a-SiO2 with Si-CH3 species at an areal density of 4.1 nm⁻², etch step (*O)3Si(CH3) + HF(g) + H2O(g) → (*O)2SiF(CH3) + *OH + H2O(g) (HF breaking the Si-O back bond, with H2O as the proton's relay), at the Si that starts bonded to O at 1.62, O at 1.64, O at 1.67 and C at 1.85 Å, whose 1.62 Å bond breaks, 1.45 nm² cell by HSE06-D3(BJ)//r2SCAN+rVV10 with a CCSD(T) cluster correction (remark: not checked against measurements; a better way to the gas may need less; may include the release of crowding strain; one patch of a glass that a learned potential made; one site of one small amorphous model) -> desorption energy of the gas-phase product 0.47 eV
Be-doped monoclinic HfO2 (P21/c) with Be on 3.12% of cation sites and charge-compensating vacancies on 1.56% of O sites, stress-free, one quasi-random Hf31BeO63 cell by DFT (PBEsol) -> average clamped static dielectric constant 17.9, lowest eigenvalue of the clamped static dielectric tensor 14.8, intermediate principal low-frequency dielectric constant at constant strain, ionic plus electronic 18.8, highest principal static k value at fixed strain 20.0
RhSi (space group Pnma), H_i center, under 1 bar of H2, if no compound forms by PBEsol on rescaled r2SCAN geometries (remark: not checked against measurements) -> common logarithm of the equilibrium H-to-host atom ratio in solid solution at 100 °C -10.1, common logarithm of the equilibrium H-to-host atom ratio in solid solution at 400 °C -7.2, common logarithm of the equilibrium H-to-host atom ratio in solid solution at 800 °C -5.7
gas-phase reaction WF6(NH3) → WF6 + NH3 by a collision-limit estimate on r2SCAN-D4//PBE0-D3(BJ) (remark: not checked against measurements) -> upper-bound log10 k(p→∞) at 200 °C, with k in s⁻¹ 11.9, upper-bound log10 k(p→∞) at 300 °C, with k in s⁻¹ 12.8
the gas-phase dissociative ionization e⁻ + GeBrI3 → GeBrI2⁺ + I + 2 e⁻ by r2SCAN-D4//ωB97X-D3(BJ) (remark: not checked against measurements) -> thermodynamic threshold energy at 0 K 10.04 eV
interstitial H at the Σ5 (210)[001] symmetric tilt grain boundary in CsCl-type RuAl, one solute atom per 1.19 nm² by DFT (PBEsol) (remark: not checked against measurements) -> most negative segregation energy from an interstitial site in bulk RuAl (negative if segregation is favoured) -0.46 eV
low-density amorphous structure of InGaZnO4 at 4.75 grams per cubic centimetre, O atom (bonded to 1 In and 2 Ga; 3.53 Å from the defect) at an O vacancy holding one H (charge +1; as H on metal; the missing O was bonded to 1 In, 1 Ga and 1 Zn; nearest metals In at 2.0 Å, Zn at 2.0 Å, Ga at 3.4 Å, In at 3.6 Å and Zn at 4.1 Å) by HSE06 on r2SCAN geometries (remark: such values missed their lab check; a learned potential made the glass) -> C_Q(¹⁷O) 4.56 MHz
reaction Ti(N(CH3)2)* + H* → Ti* + HN(CH3)2* on Si-terminated TiSi(210) (axes b < c < a) by rev-vdW-DF2 (remark: this method missed its lab check; the saddle is only one stage's, and another may be higher; DFT didn't follow the whole path) -> Ea relative to separately adsorbed reactants 1.46 eV
Cd + Hg system (two neutral atoms in free space), lowest electronic state found by scalar-relativistic r2SCAN -> HOMO eigenvalue at an interatomic distance of 0.9 Å -6.67 eV, HOMO eigenvalue at an interatomic distance of 1 Å -6.34 eV, HOMO eigenvalue at an interatomic distance of 1.1 Å -6.05 eV, HOMO eigenvalue at an interatomic distance of 1.2 Å -5.58 eV, HOMO eigenvalue at an interatomic distance of 1.3 Å -4.68 eV, HOMO eigenvalue at an interatomic distance of 1.4 Å -4.22 eV
amorphous oxide with a metal composition of In:Ga:Zn = 2:1:3, metal atom (of those within 4 Å) whose 1s level changes most at interstitial H (charge +1) by HSE06 ΔSCF on r2SCAN geometries (remark: not checked against measurements; a learned potential made the glass) -> intersite spread in the chemical shift of the In 3d photoelectron binding energy (1σ, restricted to the 4 sites where that atom is In) 0.49 eV
Co on the Si site at the (011) twin boundary in C54 TiSi2, most stable site, one solute atom per 1.13 nm², with a the shortest axis and c the longest by r2SCAN meta-GGA -> minimum Co-Si distance from the solute 2.31 Å, minimum Co-Ti distance from the solute 2.52 Å, atoms-in-molecules (AIM) charge of the Co solute atom -0.43 e, Hirshfeld magnetic moment of the Co solute 1.47 Bohr magnetons, V_Voronoi of the Co solute 13.5 Å3
removal of CO from gaseous FeBr(CO)3 to leave FeBr(CO)2 by r2SCAN-D4//ωB97X-D3(BJ) (remark: not checked against measurements; a ground state's spin is unsure) -> BDE at 0 K 1.33 eV
Ge(111) surface with every top-layer Ge atom singly H-terminated, reaction Ge-H* + MoO2Cl2 → Ge-MoO2Cl* + HCl (ligand exchange on a hydrogen-ended surface), 1.25 nm² cell by transition-state theory on HSE06-D3(BJ)//r2SCAN+rVV10 with a ωB97M-V cluster correction (remark: not checked against measurements) -> log10 of the rate in s⁻¹ per unoccupied site for gas-phase reactant at 1 Torr crossing the barrier at 100 °C -10.7, log10 of the rate in s⁻¹ per unoccupied site for gas-phase reactant at 1 Torr crossing the barrier at 200 °C -8.2, log10 of the rate in s⁻¹ per unoccupied site for gas-phase reactant at 1 Torr crossing the barrier at 300 °C -6.5, log10 of the rate in s⁻¹ per unoccupied site for gas-phase reactant at 1 Torr crossing the barrier at 400 °C -5.3, log10 of the rate constant in s⁻¹ from the adsorbed state at 100 °C -4.5, log10 of the rate constant in s⁻¹ from the adsorbed state at 200 °C -0.9
a-Al2O3 (7.2 OH/nm²), reaction O-H* + MoO2Cl2 → O-MoO2Cl* + HCl at a full inhibitor layer of benzotriazole (bound by benzotriazole + OH* → C6H4N3* + H2O; 3.6 per nm²), 1.11 nm² cell, gas at 10 Pa by transition-state theory on r2SCAN+rVV10 (remark: not checked against measurements; one patch of a glass that a learned potential made; the slab has a lower form; with estimated vibrations) -> log10 of the desorption rate constant of the gaseous product in s⁻¹ at 400 °C 12.2, log10 of the reactive uptake coefficient at 400 °C -12.5
hydroxylated (-111) surface of monoclinic HfO2 with 2.3 terminal and 2.3 bridging OH groups per nm², Si atom (bonded to 3 O and C, and to O of the surface) of intact adsorbed (3-aminopropyl)triethoxysilane, coverage 0.76 per nm² by PBEsol ΔSCF on r2SCAN+rVV10 geometries (remark: its lab check passed, but had no case like this; partly dissociated, with a bond stretched by over 18%; a bond of the surface opens) -> Si 2p3/2 XPS peak position on a binding-energy scale zeroed at the adsorbate-free surface's vacuum level and calibrated with one measured line 106.52 eV
Ru(0001) with 1 ML of H in fcc sites, F atom (in CHF; bonded to C) of reacted CF (turned into CHF (with H from the slab, on Ru)), coverage 0.99 per nm² by PBEsol ΔSCF on r2SCAN+rVV10 geometries (remark: its lab check passed, but had no case like this; other products may be lower) -> F 1s binding energy (referenced to the Fermi level, calibrated to one measured line) 685.07 eV
4H-SiC (space group P63mc), P on Si's site next to a vacancy of C, 4H polytype, charge 0, spin 1/2, on the quasi-cubic site of C and the quasi-cubic site of Si, about Cs symmetry, nucleus: C with 4 Si at 1.87 to 1.89 Å, 1.89 Å from the atom with the most spin by r2SCAN on HSE06 geometries (remark: in a test radical the isotropic part was over 25% off the all-electron value) -> ¹³C Fermi contact term a 23.5 MHz, ¹³C anisotropic hyperfine parameter b (A∥ = a + 2b) 3.83 MHz
ZrB2 (space group P6/mmm), AlB2-type structure, in shear on (11-20) along [0001], other stresses relaxed by r2SCAN meta-GGA -> true shear stress at a shear strain of 21% 43.9 GPa
diamond cubic Si (space group Fd-3m), Au on Si's site next to interstitial F, charge 0, spin 1, about Cs symmetry, nucleus: Si with 4 Si at 2.34 to 2.36 Å, 3.73 Å from the atom with the most spin, mean of 2 alike by DD-PBE0 on HSE06 geometries (remark: the ground state is unsure; the isotropic part lacks core polarization) -> ²⁹Si isotropic hyperfine coupling constant -15.3 MHz, ²⁹Si anisotropic hyperfine parameter b (with A∥ = a + 2b) -2.47 MHz
the reaction N(CH3)3* + O* → CH3N(CH2)CH3* + OH* on Mo(110) by RPBE//rev-vdW-DF2 (remark: not checked against measurements) -> ΔE of reaction with adsorbates at infinite separation 0.61 eV
one Cl atom replacing one O atom in amorphous In-Ga-Zn oxide (In:Ga:Zn atomic ratio 4:1:1), at an O site originally bonded to In at 2.11 Å, In at 2.11 Å, In at 2.11 Å, Fermi level at the conduction band minimum, against ½Cl2 and ½O2 by HSE06 hybrid DFT (remark: a learned potential made the glass; not checked against measurements; one site in one model; may include the glass's own relaxation) -> ΔEf (charge +1) 1.95 eV, ΔEf (charge -1) 3.46 eV
gas-phase dissociative ionization e⁻ + AlMe(NEtMe) → AlMe⁺ + NEtMe + 2 e⁻ by r2SCAN-D4//ωB97X-D3(BJ) (remark: not checked against measurements) -> thermodynamic threshold energy at 0 K 10.02 eV
hexagonal GaN, Rh_Ga center, charge +2, no free-carrier scattering, 1e20 defects/cm³ by PBEsol (partly with r2SCAN force constants) + T-matrix and Boltzmann transport (remark: the same calculation in r2SCAN missed its lab check on dopants that give free carriers; the defect's scattering is probably a little low; from a small supercell, whose images affect the defect strongly) -> κL (⊥ c, 300 K) 125 W/mK, κph(300 K) along c 116 W/mK
the rock-salt TaC(001) / fcc Ir(111) junction, listed from the bottom up, matched at 10:15 surface cells, strained by up to 1.9%, each crystal's close-packed rows turned from the last one's by 4° by r2SCAN meta-GGA (remark: an idealized interface) -> net areal charge density σ_Bader of the lower TaC 3.0 e/nm², areal Bader charge density of the top Ir -3.0 e/nm²
tetragonal perovskite BaTiO3, La_Ti center by r2SCAN meta-GGA (remark: the perfect host is probably unstable at 0 K) -> number of singly occupied orbitals in the 0 charge state 1, number of singly occupied orbitals in the -1 charge state 0.0
In–O bond cleavage in InF2(H2O)-OIn(OH)2(H2O) (a cluster model of In2O3) by HF together with H3O⁺ in aqueous solution, 3 further explicit waters, etchant at 1 mol/L, its parts already together, a path on which the metal first binds the new group by r2SCAN-D4/SMD//B3LYP-D4 (remark: this method missed its lab check; in ωB97M-V/SMD it lies below a neighboring minimum, so is no barrier from that side; includes the metal's uptake of water; the metal may hold too few waters; forms with a further bridge, which can be much lower, were left out) -> G(TS2) − G(separated reactants) for the In–O bond-breaking step at 25 °C -109.0 kJ mol⁻¹
aqueous [InF(OH)(H2O)4]⁺, octahedral, singlet by B3LYP-D4/C-PCM with no outer waters -> oxygen–hydrogen bond length for the most positive hydrogen 0.973 Å, ZPE 293.5 kJ mol⁻¹, coordination number of In 6
gaseous WCl3(OH)3 by PBE0-D3(BJ) -> molecular dipole 0.43 D, E_HOMO -8.64 eV, calculated ΔE_HOMO-LUMO 4.29 eV, zero-point vibrational energy 119.1 kJ mol⁻¹, standard entropy S° at 298 K 428 J/(mol K), harmonic wavenumber of the strongest infrared band 643 cm-1
gas-phase reaction HfFCl3 → HfCl3 + F by a collision-limit estimate on ωB97M(2)//PBE0-D3(BJ) (remark: not checked against measurements) -> upper-bound log10 k(p→∞) at 200 °C, with k in s⁻¹ -55.4, upper-bound log10 k(p→∞) at 300 °C, with k in s⁻¹ -42.8, upper-bound log10 k(p→∞) at 400 °C, with k in s⁻¹ -34.0
bare NiSi(010), in the setting Pnma, whose b is the shortest axis, C atom (bonded to 3 H, and to Ni of the surface) of intact adsorbed InMe3, coverage 0.89 per nm² by RPBE ΔSCF on r2SCAN+rVV10 geometries (remark: its lab check passed, but had no case like this; the thin slab distorts; the surface is metastable, as it has a lower form; partly dissociated, with a bond stretched by over 18%; at best metastable, as a reacted form is lower) -> C 1s binding energy (referenced to the Fermi level, calibrated to one measured line) 283.13 eV
perovskite SrTiO3 with 1 Zn and 2 Ta both substituting for Ti per 4 formula units, lowest arrangement found, stress-free, space group P1, pseudocubic axes a ≤ b ≤ c by DFT (PBEsol) (remark: not checked against measurements; functionals disagree on whether it's polar; the cell is polar, so this may be a frozen ferroelectric's response; omits the quantum motion that keeps real SrTiO3 non-polar; includes local shifts around the defects) -> point-charge polarization with formal ionic charges 4.6 μC/cm²
WRh3 (space group P6_3/mmc) by HSE06 hybrid DFT (remark: not checked against measurements; this method has a lower state, which isn't used) -> ρ₀λ product along a (constant mean free path approximation) 12.9 ×10⁻¹⁶ Ω m², ρλ along the c axis at constant λ 8.45 ×10⁻¹⁶ Ω m², ρλ averaged over directions at constant λ 11.0 ×10⁻¹⁶ Ω m²